Calculated properties

1. CaGaGe [P6₃/mmc]: DFT-PBE electronic DOS in a window of about ±0.4 eV centered on the Fermi energy 0.197 states/eV per atom
2. WTiTeSe₃, 2D slab: DFT (LDA) electronic DOS in a window of about ±0.4 eV centered on the Fermi energy 0.608 states/eV per atom
3. WAl₅ [P6₃22], cadmium dopant on an aluminum site (site 2 of 3), 1/30 substitution: DFT-PBE electronic DOS in a window of about ±0.4 eV centered on the Fermi energy 0.194 states/eV per atom
4. CoNiAl2 [Imm2]: LAK electronic DOS in a window of about ±0.4 eV centered on the Fermi energy 0.271 states/eV per atom, spin polarisation of the electronic states near the Fermi level 16.01 %, maximum spin magnetic moment on a single atom 1.178 Bohr magnetons
5. TaMoS₄ [P6̄m2], iodine dopant on a sulfur site (next to 3 Mo), 1/36 substitution: PBE+D3(BJ) electronic DOS in a window of about ±0.4 eV centered on the Fermi energy 0.292 states/eV per atom
6. PtSn₄ [Ccce], palladium dopant on a platinum site, doped with 25% palladium: DFT-r2SCAN electronic DOS in a window of about ±0.4 eV centered on the Fermi energy 0.334 states/eV per atom
7. PdNiSi₂ [P2₁/m], neutral nickel interstitial, 32-atom host supercell: DFT-PBE electronic DOS in a window of about ±0.4 eV centered on the Fermi energy 0.321 states/eV per atom
8. WSnTe₄ [Imma]: LAK electronic DOS in a window of about ±0.4 eV centered on the Fermi energy 0.462 states/eV per atom